MACE-MPA-0+D3(BJ) (machine-learned potential) predicts that O3-sodium chromite (uniaxial [1-100] strain of -1%) (remark: not the ground state) has a strain energy per atom of 0.790 meV atom⁻¹ and a uniaxial stress (tension positive) of -2.385 GPa.

PBEsol+D3 gives Mg2Zn3O5 (space group R3m) a heat of formation of -2.02 eV atom⁻¹.

PBEsol predicts that monoclinic Mn5O8 (space group C2/m) (remark: doubtful: this method may have relaxed the cell to another structure than the given one) has a net magnetization of 0.08 μB/atom.

SevenNet-0 (machine-learned potential) predicts that tetragonal FePtPd3Ni3 (space group P-4m2) (strained +2.25% in shear between [001] and [100]) has a strain energy per atom of 1.452 meV atom⁻¹ and a shearing stress of 1.538 GPa.